[HSE06 hybrid DFT] Er-Ru-Au-Sn compound ErRuAuSn [I-4m2, #119]: density of states within about 0.4 eV of the Fermi level = 0.461 states/eV per atom, spin polarisation near the Fermi level = -0.51 %, largest spin moment on one atom = 3.029 μB
[HSEsol] Ta3Ni2 [I4/mmm], (110) surface, 4.5 Å film (remark: doubtful: it includes the strain energy of another functional's geometry): surface energy = 2.70 J/m²
[r2SCAN meta-GGA] hexagonal zirconium(II) oxide [P-62m, #189]: lattice constant a = 5.284 Å, lattice constant c = 3.193 Å
[HSE06 hybrid DFT] potassium scandium selenide (KScSe2) [R3m, #160], (11-20) facet, 17.7 Å film: surface energy = 0.48 J/m²
[HSE06 hybrid DFT] ordered InAs0.4Sb0.6 [Cm, #8], substitutional tin impurity at the antimony site (site 2 of 3), 1 in 9: substitution energy = 1.18 eV
[r2SCAN meta-GGA] Sr-Ir-In compound SrIrIn4 [Pmma, #51]: formation energy = -0.48 eV per atom
[DFT-LDA] D022 VPt3 [I4/mmm], (100) surface, 5.8 Å film (remark: doubtful: it includes the strain energy of another functional's geometry): surface energy = 2.86 J/m²
[mBEEF] ordered Rb1.5KLi0.5Bi [R-3m, #166]: formation energy = -0.43 eV per atom
[TM] ordered Cs0.25Li0.75Ta0.75Nb0.25S3 [R-3, #148] (remark: doubtful: it includes the strain energy of another functional's geometry): energy of mixing from CsLi3Ta4S12 and CsLi3Nb4S12 in the Im-3 structure = -0.223 meV/atom
[SevenNet-0 (machine-learned potential)] barium titanium vanadium oxide (BaTiV2O8) [P-3m1, #164]: elastic constant C44 = 21.29 GPa, Poisson's ratio (Hill average) = 0.335, longitudinal speed of sound in a polycrystal = 5.104 km/s, transverse speed of sound in a polycrystal = 2.543 km/s, elastic Debye temperature = 334.7 K
[HSEsol] niobium palladium platinum germanide (Nb4PdPt3Ge4) [Pm, #6]: density of states within about 0.4 eV of the Fermi level = 0.410 states/eV per atom, energy of mixing from NbPtGe and NbPdGe in the Pnma structure = -3.819 meV/atom
[PET-MAD-S 1.6 (machine-learned potential)] Mg-Zn-In compound Mg3ZnIn [C2/m, #12], neutral magnesium vacancy defect (next to 3 In, 7 Mg and 3 Zn), 30-atom cell, from the pure elements: formation energy = 0.91 eV
[DFT-LDA] dimagnesium tricarbide [C2/m, #12]: volume = 10.6 Å³ per atom
[r2SCAN meta-GGA] La5Ge2Te [Fmmm, #69], neutral germanium-on-tellurium antisite defect, 32-atom cell, from the pure elements: formation energy = 1.47 eV
[DFT-LDA] rubidium copper oxide (RbCuO2) [Cmcm, #63], (100) facet, 7.3 Å film: electron affinity = 3.69 eV
[HSE06 hybrid DFT] Ba2LaFeO6 [Fm-3m] (remark: not the ground state): lattice constant a = 8.376 Å, density = 6.390 g/cm³, mean distance to the nearest neighbour = 2.133 Å, mean distance from Ba to its 12 nearest neighbours = 2.970 Å
[mBEEF] SnGe2Si4 [P1, #1], substitutional antimony impurity at the tin site (next to 1 Ge, 1 Si and 2 Sn), 1 in 4: density of states within about 0.4 eV of the Fermi level = 0.202 states/eV per atom
[MS-B86bl] niobium germanide (Nb8Ge) [Fmmm, #69] (remark: doubtful: it includes the strain energy of another functional's geometry): formation energy = -0.09 eV per atom
[optB88-vdW] strontium palladium ruthenium germanide (SrPdRuGe2) [I-4m2, #119] (remark: doubtful: it includes the strain energy of another functional's geometry): formation energy = -0.53 eV per atom
[r2SCAN+D3(BJ)-ATM] NiAs-type NbS [P63/mmc], (10-10) surface, 8.5 Å film: work function = 4.20 eV
[DFT (PBEsol)] VRu3Ge2 [P4/mmm]: volume = 13.4 Å³ per atom
[HSE06 hybrid DFT] Mn-Al compound Mn5Al [Cmmm, #65], (100) facet, 3.9 Å film: density of states within about 0.2 eV of the Fermi level = 0.402 states/eV per atom, spin polarisation near the Fermi level = -28.50 %, largest spin moment on one atom = 3.830 μB
[optB88-vdW] strontium scandium phosphide (SrScP), (100)-oriented film, about 10 Å thick (on the ordered crystal's own axes): work function = 3.29 eV
[MS0] Y-Ir-Bi compound YIrBi [P-62m, #189], (10-10) facet, 19.7 Å film: density of states within about 0.2 eV of the Fermi level = 0.521 states/eV per atom
[MACE-MPA-0 (machine-learned potential)] ordered Si0.5Ge0.5 (010) [Cm, #8], 5.9 Å film, hydrogen-capped: surface energy relative to the bulk and H2 molecules = 0.186 J/m²
[mBEEF] SnInSbTe4 [R3m, #160], 2D sheet, 1 layer (remark: doubtful: it includes the strain energy of another functional's geometry): formation energy = -0.20 eV per atom
[HSE06 hybrid DFT] cesium thorium chloride (Cs2ThCl6) [Fm-3m, #225], (111) facet, 6.2 Å film: electron affinity = 1.29 eV
[r2SCAN meta-GGA] Nb3TiC2Sn2 [P3m1, #156], neutral titanium-on-niobium antisite defect (site 3 of 3), 32-atom cell: mean outward shift of the defect site's first shell of neighbours = -0.034 Å, largest shift of a host atom = 0.034 Å
[DFT (PBEsol)] wurtzite cuprous hydride (11-20), 8.5 Å film: surface energy = 0.55 J/m²
[LAK] ZnSnGeO5 [C2/c]: mean electron effective mass = 0.29 electron masses
[SCAN] Ru4Al5Ge [Cmmm]: density of states within about 0.4 eV of the Fermi level = 0.194 states/eV per atom
[DFT (PBEsol)] Mn2CoPtNi2Al2 [P-4m2], Mo substituting for Mn, 1 in 8: substitution energy = 0.88 eV